Q: What does HSE give for a defect pair of Al-site Y and an O self-interstitial in α-Al2O3 in R-3c (lowest-energy configuration for each charge state) (remark: not checked against measurements)?
A: The (2+/+) double donor level above the valence band is 0.23 eV, the dε(+2/+1)/dP, referenced to the VBM is -16 meV/GPa and the d(EC − ET)/dp, +2/+1 level is 67 meV/GPa.

Task: estimate the HSE result for Cu on Zn's site in MgZn3Se4 in P-43m (an ordered alloy) (remark: less sure for a partly filled d or f shell; the host's gap may be too narrow; this method missed its lab check).
Answer: (0/-) acceptor level above the valence band 0.87 eV and (0/-) acceptor level below the conduction band 1.76 eV

Task: estimate the r²SCAN with HSE06 band edges result for O-site N in Aurivillius-phase SrBi2Ta2O9 in Cmc21 (Wyckoff 8b site, 1-fold coordinated by Ta, mean neighbour distance 1.89 Å) (remark: an unsure finite-size correction; the host's gap is unsure; this method missed its lab check).
Answer: (5+/3+) transition level above the valence band 1.87 eV and (5+/3+) transition level below the conduction band 1.89 eV

Task: estimate the DD-r²SCAN result for a Ta interstitial defect in zinc blende GaAs (lowest-energy configuration for each charge state).
Answer: (2+/+) double donor level above the valence band 0.87 eV, dε(+2/+1)/dP, referenced to the VBM -17 meV/GPa and d(EC − ET)/dp, +2/+1 level 131 meV/GPa

Task: estimate the PBEsol on r²SCAN geometries result for amorphous Na2Si2O5 with one added Ir atom (averaged over cells with only the lowest-energy site of each counted) (remark: not checked against measurements; a learned potential made the glass).
Answer: (3+/2+) triple donor level above the valence band 0.35 eV, (2+/+) double donor level above the valence band 1.83 eV, (+/0) donor level above the valence band 2.33 eV and (0/-) acceptor level above the valence band 2.46 eV

Q: What does r²SCAN with HSE06 band edges give for Sn-site Pd in tetragonal Zn2SnO4 in P4122 (remark: less sure for a partly filled d or f shell; the host's gap may be too narrow)?
A: The (+/0) donor level above the valence band is 0.88 eV, the (+/0) donor level below the conduction band is 2.39 eV, the (0/-) acceptor level above the valence band is 3.10 eV and the (0/-) acceptor level below the conduction band is 0.17 eV.

Task: estimate the DD-r²SCAN result for Hf-site vanadium in tetragonal HfSiO4 in I41/amd (net magnetization 1 μB (q = 0), 2 μB (q = -1)).
Answer: (0/-) acceptor level above the valence band 2.79 eV and (0/-) acceptor level below the conduction band 5.79 eV

Q: What does HISS give for O-site Se in β-Ga2O3 (oxygen site having 3 gallium neighbours, mean distance 1.91 Å, excess of spin-up over spin-down worth 0 μB at charge +4 and 1 μB at charge +3, charge +4 relaxed to a metastable form) (remark: it has rearranged away from the named sites; one charge is never the lowest (negative U); this method missed its lab check)?
A: The (4+/3+) transition level above the valence band is 2.19 eV and the (4+/3+) transition level below the conduction band is 3.20 eV.

Q: What does DD-r²SCAN give for a defect pair of As-site Te and an In vacancy defect in CuAu-I ordered In0.5Ga0.5As in P-4m2 (chemically ordered alloy, most stable configuration at every charge state) (remark: the spin is unsure; not checked against measurements)?
A: The (0/-) acceptor level above the valence band is 0.24 eV, the dε(0/-1)/dP, referenced to the VBM is -24 meV/GPa and the d(EC − ET)/dp, 0/-1 level is 124 meV/GPa.

Task: estimate the G0W0 from r²SCAN + r²SCAN+rVV10 relaxation energies result for a W interstitial defect in 2H-MoTe2 (remark: a lower state may be missing; spin-orbit coupling matters here, and is left out; less sure for a partly filled d or f shell; a charge may not be stable; not converged with the cell's size; not checked against measurements).
Answer: (2+/+) double donor level above the valence band 0.07 eV

Q: What does HISS give for Ti-site Tc in rutile (TiO2) (net magnetization 3 μB (q = 0), 2 μB (q = -1)) (remark: depends on the cell's size; this method missed its lab check)?
A: The (0/-) acceptor level above the valence band is 3.53 eV and the (0/-) acceptor level below the conduction band is 0.62 eV.

Q: What does r²SCAN with HSE06 band edges give for Sc-site Ce in monoclinic ordered Sc0.125Al0.875N in Cm (ordered phase of the alloy) (remark: less sure for a partly filled d or f shell; the host's gap may be too narrow; not checked against measurements)?
A: The (+/0) donor level above the valence band is 3.22 eV and the (+/0) donor level below the conduction band is 2.13 eV.

Q: What does HSE give for substrate-free 1L-MoSi2N4 with one adsorbed Au atom (remark: a charge is only barely stable; such values missed their lab check)?
A: The (+/0) donor level above the valence band is 0.11 eV, the (+/0) donor level below the conduction band is 2.17 eV and the Fermi-level position of the +1/0 charge-state transition, with the vacuum level as zero is -5.68 eV.

Task: estimate the HSE result for a defect pair of Si-site Ga and C-site S in 4H-SiC (lowest-energy configuration for each charge state) (remark: its two charges lie on unlike sites or axes; not checked against measurements).
Answer: (+/0) donor level above the valence band 2.90 eV, dε(+1/0)/dP, referenced to the VBM 6 meV/GPa and d(EC − ET)/dp, +1/0 level -3 meV/GPa

Task: estimate the DD-RSH-CAM result for In-site Sr in cubic ordered In0.75Al0.25As in P-43m (ordered phase of the alloy) (remark: spin-orbit coupling matters here, and is left out; a lower state may be missing; a charge may not be stable; this method missed its lab check).
Answer: (+/0) donor level above the valence band 0.20 eV, (+/0) donor level below the conduction band 0.95 eV, (0/-) acceptor level above the valence band 0.34 eV and (0/-) acceptor level below the conduction band 0.82 eV

Task: estimate the r²SCAN+rVV10 result for zirconium on the boron site in freestanding monolayer h-BN (remark: such values missed their lab check).
Answer: (+/0) donor level above the valence band 1.55 eV and Fermi-level position of the +1/0 charge-state transition, with the vacuum level as zero -4.49 eV